Task: estimate the r2SCAN on HSE06 geometries result for a Mg atom occupying a Si lattice site neighboring a Sc atom occupying a Si lattice site (Mg_Si–Sc_Si) in 4H-silicon carbide (P63mc, no. 186) (4H polytype, charge -1, spin 1, on the hexagonal site of Si and the quasi-cubic site of Si, about C1 symmetry) (remark: such values missed their lab check; the ground state is unsure; not corrected for spin contamination; values under 150 MHz may be the supercell's).
Answer: spin-spin contribution to the zero-field splitting D -1706 MHz and magnitude of the zero-field splitting parameter E (spin-spin contribution only) 104 MHz